With ωB97M-V/SMD//B3LYP-D4, we obtain for the first saddle point on the reaction path for Ge–Si bond rupture by HF in water-solvated Ge(SiH<sub>3</sub>)(OH)<sub>2</sub>-SiH<sub>3</sub> (cluster model for SiGe) (4 further explicit waters, etchant at 1 mol/L, direct path with no adduct; at this point: Ge-F forms and Ge-Si breaks) a Ge(central)–Si(leaving) Wiberg index of 0.08, an IAO partial charge of the central Ge of 1.34 e, an intrinsic atomic orbital (IAO) charge of the departing silicon of -0.27 e and a Wiberg index of the developing Ge···F bond of 0.57.

With ωB97M-V/SMD//B3LYP-D4, we obtain for the first intermediate in the aqueous oxidation of the Ge-Si bond of GeH(SiH3)(OH)-SiH3 (a cluster model of SiGe) by H2O2 with HCl (3 further explicit waters, etchant at 1 mol/L, its parts already together, multistep oxidation; at this point: with the bond whole) a Ge(central)–Si(leaving) Wiberg index of 0.91, an IAO partial charge of the central Ge of 0.34 e and an intrinsic atomic orbital (IAO) charge of the departing silicon of 0.64 e.